MGGAC gives the (0001) surface plane of La₂O₃ (lanthanum oxide) (space group R3̄c, rhombohedral) (thickness t = 7.7 Å) an electron affinity of 0.44 eV. Measurements on La2O3 (P-3m1) find an electron affinity of 1.9 eV.